Calculated properties

Q: What does r2SCAN give for the (100) surface of BaYBi in I4/mmm (4.9 Å film)?
A: The work function is 2.81 eV.